First-principles data

Hf-Nb-Sn compound HfNbSn [I4/mmm, #139], (1 0 0) facet, 8.0 Å slab | r²SCAN+SOC (remark: doubtful: it includes the strain energy of another functional's geometry) | surface formation energy 2.06 J/m^2
K₃NbSe₂Te₂(1 1 0) [Fmm2, #42], 16.2 Å slab | HSE06 | surface formation energy 0.16 J/m^2
lead iron tin oxide (PbFe₂SnO₆) [Pmn2₁, #31], (0 1 0) facet, 11.0 Å slab | HSE06 (remark: not the ground state; doubtful: it includes the strain energy of another functional's geometry) | surface formation energy 0.59 J/m^2
hafnium gallium tin nitride (Hf₄GaSnN₂) [P-6m2, #187], (11-20) facet, 8.0 Å slab | r2SCAN | surface formation energy 1.74 J/m^2
Cd3Hg2STe4 [R3m], (11-20) surface, 6.8 Å film | PBEsol | surface formation energy 0.24 J/m^2
InGa4Sb5 [Imm2], (100) surface, 8.8 Å film | HSE06 (remark: doubtful: it includes the strain energy of another functional's geometry) | surface formation energy 0.49 J/m^2
calcium manganese iridium germanide (CaMnIrGe₂) [I-4m2, #119], (1 0 0) facet, 8.0 Å slab | PBEsol | surface formation energy 1.54 J/m^2
β-Ta₂N(10-11), 13.4 Å slab | HSE06 (remark: doubtful: it includes the strain energy of another functional's geometry) | surface formation energy 3.14 J/m^2
RuRh2NiAl4 [P4mm], (110) surface, 6.3 Å film | SevenNet-0 (machine-learned potential) | surface formation energy 1.81 J/m^2
PbSnSSe(0 1 0) [P2₁/m, #11], 8.4 Å slab | TM (remark: doubtful: it includes the strain energy of another functional's geometry) | surface formation energy 0.25 J/m^2
Sr-Pd-Bi compound Sr₂Pd₂Bi₃ [C2/m, #12], (1 0 0) facet, 5.3 Å slab | r2SCAN | surface formation energy 0.44 J/m^2
magnesium mercury sulfide (MgHgS₂) [R-3m, #166], (11-20) facet, 5.9 Å slab | WC | surface formation energy 0.48 J/m^2